Simulation summary

the reaction HCOOH* → HCO* + OH* on Mo(321) precovered with 2.7 CH2CHCH2 per nm², 1.11 nm² cell by rev-vdW-DF2 (remark: not checked against measurements) -> ΔE_rxn (species adsorbed separately) -1.53 eV
H-passivated InN(0001), reaction GeH4(g) + H* → GeH3* + H2(g) (exchange with a surface group; the molecule's H atom bonds to the surface group's H atom, and the rest of the molecule stays on the surface) at a surface In atom, fractional H surface coverage 0.75, slab supercell with 1.30 nm² surface area per side by transition-state theory on RPBE//r2SCAN+rVV10 (remark: not checked against measurements) -> lg(r/s⁻¹) per free surface site, gas → TS, 1 Torr, 400 °C -3.3, lg(r/s⁻¹) per free surface site, gas → TS, 1 Torr, 550 °C -2.0, lg(r/s⁻¹) per free surface site, gas → TS, 1 Torr, 700 °C -1.1
oxygen vacancy (V_O) in amorphous gallium zinc oxide with Ga:Zn = 1:2, electron chemical potential at the CBM, ½O2 as the reservoir by DD-PBE0 (remark: a learned potential made the glass; not checked against measurements) -> standard deviation of the formation energy over sites, charge state +2 0.62 eV
reaction Al(CH3CH(CH2)CH3)3* → Al(CH3CH(CH2)CH3)2* + CH3CH(CH2)CH3* on Al-terminated D023-ZrAl3(110) by optB88-vdW//rev-vdW-DF2 (remark: the same calculation in rev-vdW-DF2 missed its lab check; no saddle, as the path falls straight to the products; a reactant or product has no intact minimum) -> E_max(proposed path) − E(gas-phase reactant) -1.57 eV
Al2SbAs (P-4m2, no. 115), Te_Sb center, alloy with ordered site occupancies by r2SCAN+rVV10 with HSE06 band edges (remark: this method missed its lab check) -> highest stable charge state 1 e, lowest charge state that is stable 0.00 e
intermetallic Al3Sc (Pm-3m, no. 221), vacancy-mediated migration of Bi, occupying the Al lattice site, associated with a missing Al atom by DFT (r2SCAN) (remark: not checked against measurements; activation energies built on it missed their lab check) -> E_m (3D) 1.30 eV, energy of the highest solute–vacancy exchange transition state above the lowest-energy solute–vacancy pair 0.83 eV
surface reaction AlH(CH3)_ads → AlH_ads + CH3_ads on NiAl(100), Al termination by harmonic transition-state theory on rev-vdW-DF2 (remark: this method missed its lab check on barriers) -> log₁₀ of the forward rate constant k_f (s⁻¹) at 200 °C 4.8, log₁₀ of the forward rate constant k_f (s⁻¹) at 300 °C 6.0, log₁₀ of the forward rate constant k_f (s⁻¹) at 400 °C 6.9, log10 of the reverse reaction rate per site in s⁻¹ at unit coverages and 300 °C 4.0
the reaction Al(N(CH3)2)2* → Al(N(CH3)2)* + N(CH3)2* on Al/Cu-terminated η2-CuAl(001) (axes b < c < a) by optB88-vdW//rev-vdW-DF2 (remark: this method puts whole depositions too far uphill) -> ΔE_rxn (species adsorbed separately) 0.42 eV
Sb on Ti's site in amorphous Ti47N33O20, mean over sites by RPBE on r2SCAN geometries (remark: not checked against measurements; a learned potential made the glass; some hops don't start from their lowest state; sites were chosen for an easy hop of the host's atom) -> vacancy exchange barrier with a neighboring Ti vacancy 0.21 eV
zinc-blende SiGe, Sb_Si-B_Ge, an ordered alloy, charge 0, atom: Sb with 1 B at 2.33 Å and 3 Ge at 2.64 Å, part of the defect by HSE06 ΔSCF on r2SCAN geometries (remark: such values missed their lab check, which had only other elements; one k-point can split like atoms by about 0.3 eV) -> Sb 3d core-level shift with respect to Sb_Si in the +1 charge state -0.28 eV
Si2N2O (Cmc21), interstitial Ni, in the lowest form on its migration path by DFT (PBEsol) (remark: a rival form or path lies close; the supercell may bias an open shell's anisotropy; not checked against measurements) -> lowest principal value of the defect elastic dipole, q = +1, Fermi energy at the valence-band maximum (expansion positive) -5.7 eV, second-largest principal value of the elastic dipole tensor P_ij at q = +1 with the Fermi level at the valence band edge (positive sign for expansion) -5.2 eV, largest principal elastic dipole component, q = +1, Fermi level referenced to and set at the VBM (positive sign for lattice dilation) -1.4 eV
hydroxylated anatase TiO2(001) (4.7 terminal OH nm⁻²), reaction O-Ti(NMe2)3* → O-TiH(NMe2)2* + MeN=CH2 (β-hydride elimination; following O-H* + Ti(NMe2)4 → O-Ti(NMe2)3* + HNMe2; the grafted Ti is bonded to one O of the surface), periodic surface cell, 1.28 nm² by rev-vdW-DF2//r2SCAN+rVV10 (remark: not checked against measurements; the starting surface has a lower form) -> ΔE to the non-interacting products (reaction energy) 2.51 eV, reaction energy to infinitely separated products (best site among those sampled) 2.09 eV, energy change of reaction up to the adsorbed products 1.70 eV, E_des of the gaseous product 0.81 eV
Si dangling bond (backed by three C) with added OH near the interface of nitrided SiO2 on the polar faces of 4H-SiC, 0.7 Å from interface 1 into the 4H-SiC, Si-face (0001) 4H-SiC in contact with nitrided SiO2 by DFT (r2SCAN) (remark: one site in one model; its depth differs with its charge; this method missed its lab check) -> oxygen-hydrogen bond length, charge state 0 0.964 Å, harmonic O-H stretch wavenumber, charge state 0 3780 1/cm, O-H stretching-mode wavenumber including anharmonicity, charge state 0 3606 1/cm, harmonic O-D stretch wavenumber at charge state 0 2752 1/cm, anharmonically corrected O-D stretch wavenumber for charge state 0 2659 1/cm
bulk ZrF4 crystal (C2/c), etch reaction ZrF4(s) + 4 H2O(g) → Zr(OH)4(g) + 4 HF(g) by r2SCAN+rVV10 -> overall reaction energy per atom removed 4.98 eV
a bilayer of GaSe-type GaInS2 (S-In-Ga-S from the bottom) on ZrS2 in AbC CaaC stacking, sites lettered from the bottom, anions in capitals, strained to a common lattice by HSE06-D3(BJ) on r2SCAN+rVV10 geometries (remark: not checked against measurements; sensitive to the layer spacing, which this method didn't relax) -> energy relative to AbC AbbA stacking 109.33 meV per unit cell
H-covered Ge(110) with one adatom bound to each topmost Ge, etch step (*Ge)(*GeH)GeCl2 + HCl(g) → (*GeH)GeCl3 + *GeH (HCl breaking the Ge-Ge back bond; once the site has reacted with 1 HCl), supercell cross-section 1.36 nm² by r2SCAN+rVV10 -> change in the slab's outward dipole per simulation cell from the unreacted surface to the products before desorption -0.17 e Å
gaseous Se(NH2)(NHtBu), name: amido(tert-butylamido)selenium by binary-encounter-Bethe (BEB) theory on G0W0 levels//ωB97X-D3(BJ) (remark: not checked against measurements) -> electron-impact total ionization cross section (TICS) at 10 eV 0.480 Å², electron-impact total ionization cross section (TICS) at 12 eV 1.43 Å², electron-impact total ionization cross section (TICS) at 15 eV 3.72 Å², electron-impact total ionization cross section (TICS) at 20 eV 8.49 Å², electron-impact total ionization cross section (TICS) at 30 eV 15.3 Å², electron-impact total ionization cross section (TICS) at 50 eV 20.6 Å²
aqueous-phase reaction of NH2O⁻ with GeH(GeH3)2-GeH3 (Ge cluster model) that breaks the Ge-Ge bond, 3 extra explicit H2O, [etchant] = 1 M, direct route, no adduct by PBE0-D3(BJ)/SMD//B3LYP-D4 (remark: this method missed its lab check; the change with temperature is unreliable; ωB97M-V's barriers for Ge and SiGe are far above those from measured etch rates) -> common logarithm of the transition-state theory (TST) rate per bond per second in 1 molar etchant at 80 °C -7.6
interstitial Y in amorphous Cu50Zr50, initially placed in the largest voids and relaxed, averaged over sites by DFT (r2SCAN) (remark: not checked against measurements; a learned potential made the glass; some hops end in hardly any well) -> solution energy at the saddle point of the lowest-barrier hop, relative to bulk Y 2.53 eV
hafnium nitride HfN (Fm-3m, no. 225), Cr solute, chemical-potential range limited by precipitation of the pure elements or by vacancies forming spontaneously, without other compounds as competing phases by RPBE on r2SCAN geometries (remark: the same calculation in r2SCAN missed its lab check) -> equilibrium activation energy for diffusion by the Hf vacancy mechanism, relative to its most stable site (Hf-rich limit) 3.70 eV, equilibrium activation energy for diffusion by the Hf vacancy mechanism, relative to its most stable site (N-rich limit) 2.94 eV
non-crystalline SnO2, reaction Sn-O + H2O → Sn-OH + H-O of one molecule with one Sn-O bond, bond with the minimum transition-state energy among those sampled by r2SCAN on r2SCAN+rVV10 geometries (remark: barely checked against measurements; a learned potential made the glass; probably about 0.2 eV too low, to judge by coupled cluster on molecules; the search is unsure in glasses with a metal; the molecule may have easier ways to react; the attacked bond doesn't fully break) -> energy barrier relative to the most stable pre-reaction complex at the bond 0.03 eV
cubic InP (F-43m, no. 216), In_i center, N↑ − N↓ equivalent to 0 μB at q = +3 and 1 μB at q = +2 by DFT (r2SCAN) (remark: such values missed their lab check) -> E_rel (q = +3, from the q = +2 geometry) 0.16 eV, Huang–Rhys factor on the q = +3 potential energy surface, starting from the q = +2 structure 6.1, accepting-mode phonon energy ħΩ for charge state +3, along the +3/+2 configuration coordinate 25 meV, E_rel (q = +2, from the q = +3 geometry) 0.15 eV, Huang–Rhys factor on the q = +2 potential energy surface, starting from the q = +3 structure 5.6, accepting-mode phonon energy ħΩ for charge state +2, along the +3/+2 configuration coordinate 25 meV
pristine iridium (111) substrate, C atom (bonded to 2 H, N and C; one of 6 alike) of intact adsorbed Ta(NtBu)(NEt2)3, 0.63 nm⁻² coverage by RPBE ΔSCF on r2SCAN+rVV10 geometries (remark: not checked against measurements) -> core-level C 1s binding-energy shift (relative to C bonded to 2 H, N and C in gaseous Ta(NtBu)(NEt2)3, a mean over 6 such atoms, after adding the adsorbate-free surface's work function) -0.52 eV
unpassivated monoclinic ZrO2(-111) surface, reaction ZnEt* → Zn* + Et* (further dissociation; following ZnEt2 → ZnEt* + Et*; the grafted Zn is bonded to one O of the surface), periodic surface cell, 1.33 nm² by ωB97M-V//r2SCAN+rVV10 (remark: not checked against measurements; the saddle may be that of another motion) -> reaction barrier 2.19 eV, activation energy of the reverse reaction 0.02 eV, energetic span δE, max(E_j − E_i) with state j after state i 2.19 eV